First-principles data

Si: the Si(001) surface with 2 Sn and 2 H added, structure 32de52 | r2SCAN | energy from the start -0.73 eV